| Formula | Method | Remark | Adsorption energy from the free atom (negative if bound) [eV] |
|---|---|---|---|
| single W adatom on W(110) under 1.5% biaxial compressive strain | r2SCAN+rVV10 | this method missed its lab check on metal adatoms | -6.887 |
| copper adatom on silver (111) | RPBE | the same calculation in r2SCAN+rVV10 missed its lab check on metal adatoms | -1.947 |
| isolated Mo adatom on Cu(111) whose top layer contains Ni at a fraction of 1/4 | r2SCAN+rVV10 | this method missed its lab check on metal adatoms; the added element's arrangement is assumed | -2.894 |
| single adsorbed niobium atom on bare (0001)-oriented theta-TaN terminated by its tantalum plane | RPBE | the same calculation in r2SCAN+rVV10 missed its lab check on metal adatoms | -5.602 |
| hydrogen adatom on platinum (111) | GGA-PBEsol | not checked against measurements | -2.992 |
| W/α-Al2O3(0001) (single adatom, clean surface) | rev-vdW-DF2 | the same calculation in r2SCAN+rVV10 missed its lab check on metal adatoms | -2.529 |
| isolated Mo adatom on 2 ML of pseudomorphic Au on Ru(0001) | RPBE | the same calculation in r2SCAN+rVV10 missed its lab check on metal adatoms; the added element's arrangement is assumed | -2.845 |
| isolated Cu adatom on Mo(110) whose top layer contains Bi at a fraction of 1/4 | r2SCAN+rVV10 | this method missed its lab check on metal adatoms; the added element's arrangement is assumed | -3.235 |
| one adsorbed Rh atom on the bare (110) surface of InAs | GGA-PBEsol | the same calculation in r2SCAN+rVV10 missed its lab check on metal adatoms; the adatom is metastable, as it's lower once it enters or rearranges the surface; it lies within the top layers, so is no ordinary adatom | -5.165 |
| single Ta adatom on the bare Ti termination of TiN(111) | RPBE | the same calculation in r2SCAN+rVV10 missed its lab check on metal adatoms; the program warned about an electronic state; the slab's magnetism may be an artefact | -5.530 |
| a single Cu adatom on Ta(110) under 3% of biaxial compression | GGA-PBEsol | the same calculation in r2SCAN+rVV10 missed its lab check on metal adatoms | -4.019 |
| chlorine adatom on titanium (0001) | RPBE | not checked against measurements | -4.620 |
| a single Mo adatom on Os(0001) | GGA-PBEsol | the same calculation in r2SCAN+rVV10 missed its lab check on metal adatoms | -6.250 |
| a single Mo adatom on monolayer 1T-SnS2 | GGA-PBEsol | the same calculation in r2SCAN+rVV10 missed its lab check on metal adatoms; functionals disagree on its spin | -5.820 |
| single Rh adatom on bare wurtzite ZnO(10-10) | rev-vdW-DF2 | the same calculation in r2SCAN+rVV10 missed its lab check on metal adatoms | -2.546 |
| single Ge adatom on bare Ge(100), with buckled dimers (p(2×2)) | r2SCAN+rVV10 | not checked against measurements | -3.444 |